Task: estimate the HSE result for chalcopyrite MgGeSb$_2$.
Answer: volume 31.3 A^3/atom

Task: estimate the rMS-RPBEl result for tetragonal CaMg$_2$Pt$_2$ (space group I4/mmm, No. 139).
Answer: volume 21.1 A^3/atom

Task: estimate the HISS result for orthorhombic BaCaBeSb$_2$ (space group Cmc2$_1$, No. 36) (+1.6% (100) biaxial strain).
Answer: calculated E$_g$ (direct) 1.153 eV, strain-induced change in total energy 3.457 meV atom⁻¹ and mean in-plane normal stress in the tension-positive convention 1.132 GPa

Q: What does GGA-PBEsol give for tetragonal MgHfZn (space group I4mm, No. 107)?
A: The Debye temperature from elastic constants is 295.3 K.

Q: What does HSE give for tetragonal BaMgZrSe$_4$ (space group P4/nbm, No. 125) (+1.6% (001) biaxial strain)?
A: The calculated E$_g$ (direct) is 3.447 eV, the strain-induced change in total energy is 2.504 meV atom⁻¹ and the mean in-plane normal stress in the tension-positive convention is 0.745 GPa.

Task: estimate the MS1 result for monoclinic KAgSbCl$_6$ (space group C2, No. 5) (remark: doubtful: it includes the strain energy of another functional's geometry).
Answer: E$_f$ -0.97 eV per atom

Task: estimate the r2SCAN+D3(BJ)-ATM+SOC result for orthorhombic CsMgAgS$_2$ (space group Cmme, No. 67).
Answer: m$_e$* 0.44 m_e

Q: What does GGA-PBEsol give for orthorhombic Mg$_3$Hf$_3$NiPd$_5$ (space group Cmm2, No. 35) (at 16 GPa)?
A: The volume is 14.8 A^3/atom.

Q: What does PET-OMat-S (machine-learned potential) give for Ca2VO3 (space group Immm) (-0.8% uniaxial strain along [010])?
A: The maximum zone-centre vibrational frequency of the computational cell is 482.9 1/cm, the strain-induced change in total energy is 0.588 meV atom⁻¹ and the σ$_{uniaxial}$ (tensile > 0) is -1.831 GPa.

Q: What does HSE give for tetragonal RuTiAl (space group I4mm, No. 107) (+4.5% [110]/[001] shear strain)?
A: The electronic density of states near the Fermi level (within about 0.2 eV) is 0.170 states/eV per atom, the spin polarization around the Fermi energy is 94.04 % and the maximum site-projected spin moment is 0.682 μ_B.

Q: What does PET-OMat-S (machine-learned potential) give for orthorhombic Li$_2$GeSiS$_4$ (space group Fmm2, No. 42)?
A: The lowest q = 0 optical phonon frequency ν$_{opt}$ (minus sign if imaginary) is 71.25 1/cm.

Task: estimate the r2SCAN+D3(BJ) result for orthorhombic VW$_2$MoSi$_8$ (space group Pmmm, No. 47).
Answer: E$_f$ -0.44 eV per atom

Task: estimate the PET-OMat-S (machine-learned potential) result for ScAuPtZn (space group F-43m) (remark: without LO-TO splitting).
Answer: highest Γ-point phonon frequency 220 1/cm

Task: estimate the r2SCAN+rVV10 result for orthorhombic Ga$_2$Te$_5$ (space group Cmc2$_1$, No. 36) (remark: doubtful).
Answer: hole conductivity effective mass (directional harmonic mean) 0.492 m_e

Task: estimate the PBEsol+DMFT result for η-Mn$_3$N$_2$ (-2.4% axial strain along [001] at fixed cross-section).
Answer: highest long-lived on-site d-electron moment in the paramagnetic (PM) phase 4.096 μ_B and highest instantaneous on-site magnetic moment of the d electrons 4.217 μ_B

Task: estimate the optB88-vdW result for orthorhombic V$_3$Mo$_2$ (space group Fmmm, No. 69).
Answer: electronic density of states near the Fermi level (within about 0.4 eV) 1.057 states/eV per atom

Task: estimate the GGA-PBEsol result for tetragonal Ba$_4$Mg$_4$CuAg$_3$ (space group I4mm, No. 107).
Answer: electronic density of states near the Fermi level (within about 0.4 eV) 0.765 states/eV per atom, Hill-averaged shear modulus G$_H$ 9.39 GPa, VRH-averaged elastic modulus E 24.84 GPa, maximum zone-centre vibrational frequency of the computational cell 227.6 1/cm, BaMgCu–BaMgAg mixing energy (P4/nmm endmembers as reference) 3.032 meV atom⁻¹ and Voigt-Reuss-Hill Poisson ratio ν$_{VRH}$ 0.322

Q: What does HSE give for hexagonal TaRhPt (space group P6$_3$/mmc, No. 194) (using the TaRhCo cell parameters) (remark: without LO-TO splitting)?
A: The highest Γ-point phonon frequency is 290 1/cm.

Task: estimate the DD-RSH-CAM result for Ga2Se3 (space group I41md) (-1.2% biaxial strain in the (001) plane).
Answer: calculated E$_g$ (direct) 3.305 eV
Experimentally, unstrained Ga2Se3 (α, sphalerite, F-43m) has a smallest direct gap of 2.1 eV.

Task: estimate the rVV10 result for Ge3Bi2S6 (space group R3m).
Answer: volume 24.3 A^3/atom

Task: estimate the r²SCAN result for orthorhombic Cu$_3$Au$_3$As$_2$ (space group Fmmm, No. 69) (remark: doubtful: the cell and its end members may not have kept one structure).
Answer: Cu$_3$As–Au$_3$As mixing energy (Pm$\bar{3}$m endmembers as reference) -4.478 meV atom⁻¹

Q: What does SevenNet-0 (machine-learned potential) give for orthorhombic FeNbO$_4$ (space group Pnc2, No. 30) (remark: not the ground state; without LO-TO splitting)?
A: The highest Γ-point phonon frequency is 799 1/cm.
Experiment gives FeNbO4 (monoclinic, P2/c) a highest zone-centre phonon of 818 cm⁻¹ (Ag, highest Raman-active mode, Raman spectroscopy).

Task: estimate the GGA-PBEsol result for tetragonal SrMgPd$_2$Zn (space group I$\bar{4}$m2, No. 119).
Answer: resistivity ρ at 300 K 9.1 uOhm cm

Q: What does r²SCAN give for In2CS (space group I-42d)?
A: The m$_e$* is 0.09 m_e.